1. Ir2HgGa (#225): MS-B86bl atomic volume 15 Å³ per atom